Calculated properties

Q: What does r²SCAN give for SrCaFe2As2F2 [P4mm, tetragonal]?
A: The elastic constant C11 is 133 GPa, the elastic constant C12 is 39.5 GPa, the elastic constant C13 is 47.3 GPa, the elastic constant C33 is 93.6 GPa, the elastic constant C44 is 43.2 GPa and the elastic constant C66 is 44.9 GPa.

Task: estimate the r²SCAN+U result for BaNiTeO6 [P312].
Answer: elastic constant C11 213 GPa, elastic constant C12 89.0 GPa, elastic constant C13 59.3 GPa, elastic constant C33 141 GPa, elastic constant C44 38.5 GPa and elastic constant C15 -17.2 GPa

Q: What does r²SCAN give for Hf5VN6 [C2/m, monoclinic]?
A: The elastic constant C46 is 44.5 GPa.

Q: What does r²SCAN give for V6MnRh [Amm2, orthorhombic]?
A: The elastic constant C44 is 56.5 GPa, the elastic constant C55 is 126 GPa and the elastic constant C66 is 58.7 GPa.